| formula | method | spacing [Å] |
|---|---|---|
| palladium(111)/magnesium gallate (001) interface | r2SCAN+rVV10 | 2.29 |